DFT results

PBEsol gives Si: silicon with 1 P added and 3 Si removed, in charge state −1, structure 756b49 a total energy change from the initial state of -0.46 eV.